Computed values

C36 NbZn2 [P63/mmc], r2SCAN structure
functional: HSE06 + Boltzmann transport with a constant relaxation time
remark: the same calculation in r2SCAN missed its lab check on Hall coefficients for a constant mean free path; the mean Hall coefficient's sign depends on the scattering that is assumed
ordinary low-field Hall coefficient RH for B ∥ a at 295 K (negative for electrons): -0.656 ×10⁻¹⁰ m³/C
ordinary part of the weak-field Hall coefficient at 295 K for H//c (RH < 0 if electron-like): -8.87 ×10⁻¹⁰ m³/C
directionally averaged low-field Hall coefficient R0 at T = 295 K: -3.39 ×10⁻¹⁰ m³/C

pseudomorphic In0.5Ga0.5P on GaAs(001), mean line of the regular P atoms inside the In0.5Ga0.5P in a stack
functional: PBEsol ΔSCF on HSE06 geometries
remark: one small model of the interface; the alloy is an ordered stand-in
P 2p3/2 XPS binding energy from the valence-band edge of GaAs, calibrated with one measured peak: 128.66 eV

reaction MoO2(acac)* → MoO(acac)* + O* on Mo(111), acac: acetylacetonate
functional: r2SCAN+rVV10//rev-vdW-DF2
remark: this method puts whole depositions too far uphill
reaction energy E_rxn, non-interacting separate adsorbates: -0.09 eV

hydroxylated m-HfO2(001) (7.6 bridging OH nm⁻²), reaction O-H* + TaCl5 → O-TaCl4* + HCl (first ligand exchange), surface cell area 1.06 nm²
functional: ωB97M-V//r2SCAN+rVV10
remark: not checked against measurements
adsorption energy of the reactant before it reacts (negative values mean binding): -2.56 eV
reaction energy for the lowest-energy site found, between separated reactants and separated products: -2.21 eV